Computed values

At the r²SCAN with HSE06 band edges level, a vacancy on the Mg sublattice in chalcopyrite magnesium silicon arsenide (in the growth that favours it most) shows a defect formation energy at the valence band maximum (q = -1) of 2.68 eV and a defect formation energy at the valence band maximum (q = -2) of 3.49 eV.